DFT results

When the selenium–vacancy pair in diamond cubic silicon (spin magnetic moments of 1 and 2 μB in charge states +1 and 0, respectively) is calculated with HSE06 (remark: the spin is unsure; the carrier changes its orbital on the way; such barriers missed their lab check, and real ones can be far lower), the Marcus barrier for conduction-band electron capture by the +1 charge state is 0.11 eV and the ΔEb for h⁺ capture (Marcus), initial charge state 0 is 0.10 eV.